Simulation summary

We ran HSE06+D3 on TeI4 in I41/amd (remark: doubtful: the step to a band edge, which was taken from another method's bands, may not hold here) and found that its theoretical band gap is 2.51 eV.
When Al4NP2As in P3m1 is calculated with HSE06 (remark: doubtful: it includes the strain energy of another functional's geometry), the formation energy is -0.62 eV per atom.
We ran HSE03 on C6H7NO3 in P21/m (at 1.5 GPa) and found that its theoretical band gap is 3.83 eV.
We ran r2SCAN on NiLa4O8 in Cmmm and found that its mean electron effective mass is 2.21 electron masses.
We ran r2SCAN on Sn2In6Ag2AuCu5 in Fmm2 (+2.4% (010) biaxial strain) (remark: doubtful) and found that its energy relative to the unstrained cell is 6.222 meV/atom.
When Au2SrGeS2Se2 in C2 is calculated with HSE06, the volume is 26.7 Å³ per atom.
When Ti2MoSe3Te3 in P3m1 is calculated with r2SCAN+rVV10, the formation energy is -0.83 eV per atom.
When tetragonal calcium titanate perovskite (+1.5% [110] uniaxial strain) is calculated with r2SCAN (remark: without LO-TO splitting), the highest zone-center phonon frequency is 839 cm⁻¹.
We ran r2SCAN+rVV10 on PdTaTe4 in Cm (-1% (100) biaxial strain) and found that its volume is 26.5 Å³ per atom.
We ran r2SCAN on Ti5CrMn6 in Immm (at 5 GPa) and found that its lattice constant a is 4.121 Å, its lattice constant b is 5.824 Å, its lattice constant c is 12.32 Å, its density is 6.975 g/cm³, its mean distance to the nearest neighbour is 2.477 Å and its shortest distance from Mn to its first shell of neighbours is 2.447 Å.
We ran r2SCAN+D3(BJ)-ATM on Cu4Si in I4/m (-1% [110] uniaxial strain) and found that its theoretical band gap is 0.00 eV.
When NiV4Ba5O15 in Cmmm is calculated with PBE+U, the formation energy is -2.72 eV per atom.
We ran evGW0@PBEsol on InCu2TlCl6 in R-3 and found that its theoretical band gap is 3.30 eV.
When C8H6N2O2Se4 in P-1 (-0.8% biaxial strain in the (100) plane) is calculated with r2SCAN+D3(BJ), the hole mass (harmonic mean over directions) is 0.529 m_e, the energy relative to the unstrained cell is 0.106 meV/atom and the mean in-plane stress, positive in tension is -0.122 GPa.
When MoVB2 in Amm2 is calculated with optB88-vdW, the theoretical band gap is 0.00 eV.
We ran PBEsol on Ga4Cu2VZr in P4mm and found that its lowest optical phonon at the zone centre (negative if imaginary) is 77.27 cm⁻¹.